Calculated properties

Crystal	Space group	Case	Theory	Result
TiHfCN	Cm	uniaxial [010] strain of -0.75%	r2SCAN	density of states N(E) averaged over approximately E_F ± 0.4 eV 0.265 states/eV per atom
TaNbN2	Imm2	-	PBEsol	electron effective mass 0.45 m₀